Q: What does HISS give for an O vacancy in amorphous InGaZnO4 of low density (4.75 g/cm³) (mean over sites) (remark: a learned potential made the glass; not checked against measurements)?
A: The (2+/0) charge transition level below the CBM is 0.74 eV, the EC − ε(+2/0) after any downhill hop in each charge state is 0.60 eV and the thermodynamic +2/0 transition level measured down from the CBM, both charges on a single site is 0.82 eV.

Q: What does DD-PBE0 give for a peroxide O-O dimer (self-trapped holes, defect charge +2) in amorphous In-Ga-O (2:1 In:Ga) (within a few Å of a VBM O site, initial bond lengths: O–Ga 1.82 Å, O–In 2.11 and 2.25 Å) (remark: a learned potential made the glass; not checked against measurements, and a related check on crystals missed; one site in one model)?
A: The (2+/0) charge transition level below the CBM is 1.79 eV and the (2+/0) charge transition level above the VBM is 1.56 eV.

Q: What does DD-PBE0 give for O vacancy in amorphous In–Ga–Zn–O with a cation ratio In:Ga:Zn of 3:1:1 (number of atoms: 168, sample index: 1) (remark: a learned potential made the glass; not checked against measurements)?
A: The +2/0 transition level depth below the conduction band edge, from the global-minimum site of each charge state is -0.11 eV.

Task: estimate the HSE06 (relaxed in HSE06) result for oxygen vacancy (V_O) in amorphous gallium zinc oxide with Ga:Zn = 1:1 (number of atoms: 162, sample index: 3) (remark: a learned potential made the glass; not checked against measurements; the RPA puts such levels lower in energy).
Answer: +2/0 transition level depth below the conduction band edge, from the global-minimum site of each charge state 0.19 eV

Q: What does DD-PBE0 give for oxygen interstitial defect in amorphous In-Ga-Zn oxide of metal composition In:Ga:Zn = 2:1:2 (site forming a peroxide in charge state 0, one O bonded to Zn (1.95 Å) and In (2.14 Å), the other to two In (2.17 and 2.34 Å)) (remark: a learned potential made the glass; not checked against measurements, and a related check on crystals missed; a single hole may be bound too weakly; one site in one model)?
A: The (0/−) charge transition level below the CBM is 0.45 eV, the (−/2−) charge transition level below the CBM is 1.39 eV, the (0/−) charge transition level above the VBM is 2.77 eV and the (−/2−) charge transition level above the VBM is 1.83 eV.

Task: estimate the HISS result for hydrogen interstitial defect in amorphous In-Ga-Zn oxide of metal composition In:Ga:Zn = 1:4:1 (averaged across sites) (remark: a learned potential made the glass; not checked against measurements; some of its traps are shallow in r2SCAN, and may ionise in a larger cell).
Answer: (+/−) charge transition level below the CBM -0.02 eV and EC − ε(+1/-1) after any downhill hop in each charge state -0.04 eV

Q: What does HSE06 hybrid DFT give for a-InGaZnO (In:Ga:Zn = 4:1:1) with one O atom replaced by N (O site, originally CN = 3 with r(O–Ga) = 1.85, 1.87 Å and r(O–In) = 2.13 Å) (remark: a learned potential made the glass; not checked against measurements, and a related check on crystals missed; the RPA puts such levels lower in energy; one site in one model)?
A: The (+/−) charge transition level below the CBM is 0.66 eV.

Q: What does r2SCAN meta-GGA give for O_i defect in amorphous In-Zn oxide, cation ratio In:Zn = 1:1 (at a site where it rests at charge 0 as a peroxide ion, with O bonded to Zn at 1.99 Å, Zn at 2.16 Å, In at 2.21 Å, and O bonded to Zn at 2.12 Å, Zn at 2.19 Å, In at 2.30 Å) (remark: a learned potential made the glass; not checked against measurements, and a related check on crystals missed; a single hole may be bound too weakly; one site in one model)?
A: The (0/−) charge transition level below the CBM is 0.28 eV, the (−/2−) charge transition level below the CBM is 0.45 eV, the (0/−) charge transition level above the VBM is 0.71 eV and the (−/2−) charge transition level above the VBM is 0.54 eV.